With r²SCAN ΔSCF, we obtain for an O atom (bonded to 3 Hf at 2.03 to 2.16 Å; 0.5 Å from the defect's centre; 3.7 Å into the monoclinic HfO2(010) from the electrode's outer plane) at an O vacancy (4.1 Å into the monoclinic HfO2(010) from the electrode's outer plane) in a stack of monoclinic HfO2(010) between Pt(111) electrodes (remark: atoms' shifts narrowly missed their lab check; one small model of the interface; atoms move off their sites; the defect has rebonded away from its first site; the oxide's binding energies are probably too high) a core-level O 1s binding energy (from the Fermi level, calibrated to one measured line) of 530.31 eV.